compound	space group	system	functional	remark	result
HfO2	Pca21	interstitial Cu	r²SCAN with HSE06 band edges	a lower state may be missing; less sure for a partly filled d or f shell; the carriers may be the host's own; the host's gap may be too narrow	transition level above valence band (+2/+1) 1.99 eV; transition level below conduction band (+2/+1) 4.10 eV; transition level above valence band (+1/-1) 4.62 eV; transition level below conduction band (+1/-1) 1.47 eV
rutile tin(IV) oxide	P4₂/mnm, #136	Coᵢ center	DD-RSH-CAM	a lower state may be missing; less sure for a partly filled d or f shell; the host's gap may be too wide; this method missed its lab check	transition level above valence band (+3/+2) 1.57 eV; transition level below conduction band (+3/+2) 2.57 eV
A-lanthanum sesquioxide	-	Ru_{La} center	DD-RSH-CAM	less sure for a partly filled d or f shell; r2SCAN misplaces the host's 4f levels; an unsure finite-size correction; the carriers may be the host's own; a charge may not be stable; the host's gap may be too wide	transition level above valence band (+5/+2) 1.55 eV; transition level below conduction band (+5/+2) 4.74 eV
quartz (silicon(IV) oxide)	P3₂21, #154	(Hᵢ–Ga_{Si}) defect complex, spin magnetic moments of 1 and 0 μB in charge states +1 and 0, respectively	HISS	this method missed its lab check	transition level above valence band (+1/0) 0.80 eV; transition level below conduction band (+1/0) 8.17 eV
sinoite (disilicon dinitride oxide)	-	Au_{Si} center	r²SCAN with HSE06 band edges	spin-orbit coupling matters here, and is left out; less sure for a partly filled d or f shell; an unsure finite-size correction; the host's gap may be too narrow	transition level above valence band (-2/-3) 4.34 eV; transition level below conduction band (-2/-3) 2.27 eV; transition level above valence band (-3/-5) 6.13 eV; transition level below conduction band (-3/-5) 0.48 eV
tetragonal barium metatitanate	P4mm, #99	Co_{Ti} center	HSE06	the perfect host is probably unstable at 0 K; less sure for a partly filled d or f shell; a charge may not be stable; the host's gap is unsure; this method missed its lab check	transition level above valence band (-2/-3) 3.27 eV; transition level below conduction band (-2/-3) 0.10 eV
rutile GeO2	P42/mnm	N on O's site, in its lowest form at each charge	DD-r²SCAN	not checked against measurements	transition level above valence band (0/-1) 3.03 eV; pressure coefficient of the transition level's height above the valence band (0/-1) 4 meV/GPa; pressure coefficient of the transition level's depth below the conduction band (0/-1) 48 meV/GPa
O_i in a-In-Zn-O (In:Zn = 1:2)	-	at a site where it rests at charge 0 as a peroxide ion, with O bonded to Zn at 1.97 Å, Zn at 2.08 Å, and O bonded to In at 2.13 Å, In at 2.23 Å, Zn at 2.42 Å	HSE06	a learned potential made the glass; not checked against measurements, and a related check on crystals missed; one site in one model	transition level above valence band (0/-2) 1.66 eV
gallium mononitride	-	Mo_{Ga} center, spin magnetic moments of 1 and 2 μB in charge states +2 and +1, respectively	HSE06	-	transition level above valence band (+2/+1) 1.26 eV; transition level below conduction band (+2/+1) 1.95 eV
monoclinic tetraboron carbide	Cm, #8	N_{C} center, substitutional site 2a, coordination number 4 with B ligands, mean bond length at the site 1.56 Å	DD-RSH-CAM	this method missed its lab check	transition level above valence band (+1/-1) 2.73 eV; transition level below conduction band (+1/-1) 1.29 eV
4H-carborundum	-	Se_{C} center, at a hexagonal (h) C lattice site, total spin moment 0 μB in the +2 charge state and 1 μB in the +1 charge state	HSE06	-	transition level above valence band (+2/+1) 2.51 eV; transition level below conduction band (+2/+1) 0.63 eV
Se-site O in free-standing 1T-SnSe₂ single layer	-	-	HSE06	the defect holds the carrier little better than the perfect sheet does; such values missed their lab check	transition level above valence band (+2/0) -0.15 eV; transition level below conduction band (+2/0) 1.67 eV; transition level relative to the vacuum level (+2/0) -6.73 eV